First-principles data

r²SCAN on r²SCAN+rVV10 geometries predicts that a surface Hf atom (bonded to 7 O; 1.8 Å below the adsorbate-free surface's top heavy atom) beside intact adsorbed HfCl4 on hydroxylated monoclinic HfO2(-111), with 2.3 terminal OH and 2.3 bridging OH per nm² (coverage 0.76 per nm²) (remark: partly dissociated, with a bond stretched by over 18%; at best metastable, as a reacted form is lower; a bond of the surface opens) has a ground-state q$_{Bader}$(Hf) of 2.66 e and a final-state partial charge on Hf from Bader analysis, including the charge of the core hole of 2.81 e.